1T-NbSe2 (space group No. 164) ([1-100] axis strained uniaxially by +0.75%) was studied in optPBE-vdW, where its density of states within about 0.2 eV of the Fermi level equals 0.653 states/eV per atom, its mean Fermi velocity equals 4.173 10⁵ m/s, its energy relative to the unstrained cell equals 0.362 meV/atom and its uniaxial stress, positive in tension equals 0.726 GPa.
Ti6HfSiC4 (space group No. 187) (at the lattice parameters of Ti6AlSiC4) was studied in r2SCAN, where its calculated band gap equals 0.00 eV.
Within LDA, Ag2ZnSiS2TeSe (space group No. 8) is found to have a volume of 22.4 Å³/atom.
Within PBEsol, tantalum niobium vanadium nitride (TaNbVN3) (space group No. 143) is found to have a density of states within about 0.4 eV of the Fermi level of 0.271 states/eV per atom, a shear modulus (Hill average) of 175.7 GPa, a Young's modulus (Hill average) of 441.5 GPa, an elastic constant C11 of 517.1 GPa, an elastic constant C12 of 222.2 GPa and an elastic constant C13 of 145.6 GPa.
Within LDA, copper oxide (CuO) (space group No. 131) ([100] axis strained uniaxially by -0.8%) is found to have a density of states within about 0.2 eV of the Fermi level of 0.560 states/eV per atom, a mean Fermi velocity of 2.968 10⁵ m/s, an energy relative to the unstrained cell of 0.367 meV/atom and a uniaxial stress, positive in tension of -1.353 GPa.
Mg2Ir3Sb (space group P-3m1) was studied in optPBE-vdW, where its volume equals 16.0 Å³/atom.
Within PBEsol+D3, InGaSTe (space group P-3m1) is found to have a volume of 26.6 Å³/atom.
Within HISS+SOC, CdIn2GeAs4 (space group I-42m) is found to have a mean electron mass of 0.05 m_e.
Within MACE-MPA-0 (machine-learned potential), Ga3Bi3Te4Se2 (space group P-1) is found to have a shear modulus (Hill average) of 16.00 GPa, a Young's modulus (Hill average) of 40.43 GPa, a highest zone-centre vibration of the computed cell of 115.5 cm⁻¹, an energy of mixing from GaBiTe2 and GaBiSe2 in the R-3m structure of 8.302 meV/atom, a Poisson's ratio (Hill average) of 0.263 and a longitudinal speed of sound in a polycrystal of 2.705 km/s.
Within r2SCAN, NaCuMgSnSe4 (space group No. 82) (remark: without LO-TO splitting) is found to have a top optical phonon of 286 cm-1.
Within PBEsol, AgCuGa2S2Te2 (space group No. 5) is found to have an energy of formation of -0.35 eV/atom.
rubidium magnesium silver telluride (RbMgAgTe2) (space group No. 119) was studied in LDA, where its elastic constant C33 equals 43.58 GPa, its elastic constant C44 equals 9.47 GPa, its Poisson's ratio (Hill average) equals 0.306, its longitudinal speed of sound in a polycrystal equals 2.878 km/s, its transverse speed of sound in a polycrystal equals 1.523 km/s and its elastic Debye temperature equals 164.6 K.